Simulation summary

Q: What does DFT (r2SCAN) give for La1 N4 Zn1 Zr2 [Cmcm, no. 63]?
A: The imaginary part of the interband dielectric function at 0.5 eV is 1.5, the imaginary part of the interband dielectric function at 0.75 eV is 2.7, the imaginary part of the interband dielectric function at 1 eV is 3.8, the imaginary part of the interband dielectric function at 1.25 eV is 7.8, the imaginary part of the interband dielectric function at 1.5 eV is 8.2 and the imaginary part of the interband dielectric function at 2 eV is 3.5.

Q: What does DFT (r2SCAN) give for O6 Pu1 Rb1 U1 [C2/m, no. 12]?
A: The effective electron mass in the b direction is 16 m0 and the effective electron mass at 4° to the a direction is 47 m0.

Task: estimate the r²SCAN+rVV10 result for BaPdZrSe3 [P21/m].
Answer: modulus of the zirconium nuclear quadrupole coupling e²Qq/h 21.6 MHz and max. NQR freq. (Zr) 6.11 MHz

Q: What does DFT (r2SCAN) give for As2 O8 Sc1 Y1 [I4̄m2, no. 119]?
A: The ab-plane hole mass is 2.5 m0 and the hole effective mass along c is 6.1 m0.

Q: What does DFT (r2SCAN) give for Y2CoC4 [Ibam] (remark: metallic, and in good metals electrons carry most of the heat)?
A: The B/G is 2.17, the longitudinal sound velocity v_L is 6.70 km s⁻¹, the transverse acoustic velocity is 3.58 km s⁻¹, the Debye sound velocity v_D is 4.00 km s⁻¹, the Debye characteristic temperature is 508 K and the minimum lattice thermal conductivity κ_min is 1.4 W/(m K).

Task: estimate the DFT (r2SCAN) result for Ba2 Ge3 In1 Zn4 [P4̄m2, no. 115].
Answer: unscreened Drude plasma energy 4.09 eV, minimum unscreened ħω_p over polarizations 1.39 eV, position of the lowest plasmon resonance 11.79 eV, solar energy absorption of an opaque layer 45 %, fraction of daylight transmitted by a 10-nm-thick film 23 % and energy width ΔE of the hyperbolic window 0.00 eV

Task: estimate the DFT (r2SCAN) result for Pt4 Sc3 Sn4 [Immm, no. 71].
Answer: 3d-projected local density of states at the Fermi level per eV per scandium atom 0.71, 5d-projected local density of states at the Fermi level per eV per platinum atom 0.23, 5s-projected local density of states at the Fermi level per eV per tin atom 0.016 and 5p-projected local density of states at the Fermi level per eV per tin atom 0.28

Q: What does DFT (r2SCAN) give for As2 Co1 Mn1 [Pmc2₁, no. 26]?
A: The 3d-projected local density of states at the Fermi level per eV per manganese atom is 0.61, the 3d-projected local density of states at the Fermi level per eV per cobalt atom is 0.78, the 4s-projected local density of states at the Fermi level per eV per arsenic atom is 0.040 and the 4p-projected local density of states at the Fermi level per eV per arsenic atom is 0.25.